Simulation summary

We ran optB88-vdW on monoclinic In4NSbPAs in Cm, monoclinic (+1.5% uniaxial strain along [010], other dimensions held) and found that its ΔE vs. the undeformed cell is 1.452 meV/atom and its σ (uniaxial, tension positive) is 1.145 GPa.